Within r2SCAN+rVV10, InSmBa2Se5 (Cmc2_1, no. 36) is found to have a modulus of rigidity (G) of 23 GPa and an elastic modulus of 57 GPa.